| Formula | Space group | Case | Method | Result |
|---|---|---|---|---|
| RuCo2Cu | I-4m2 | (1 0 0) slab, 5.3 Å film | hybrid DFT (HSE06) | E_vac − EF 4.4 eV |
| CsGaCl3 | P-1 | (010) surface, 19.9 Å film | hybrid DFT (HSE06) | IP 6.6 eV |